With r2SCAN+rVV10, we obtain for a freestanding (101)-oriented tetragonal HfO2 (P42/nmc) thin film with a thickness of 6 cation layers (indexed on a 3.6 × 3.6 × 5.2 Å cell, bare, doped with 1 Al for Hf and 1 F for O per 45 Å² cell, dopants in the middle layers) (remark: not checked against measurements; the doped film is only metastable) a site-averaged aluminum effective coordination number of 4.0, a mean Al–ligand bond length of 1.840 Å, a mean net atomic charge of Al from Bader analysis of 2.50 e, a mean number of cations bound to F of 3, a mean F–ligand bond length of 2.160 Å and a mean net atomic charge of F from Bader analysis of -0.78 e.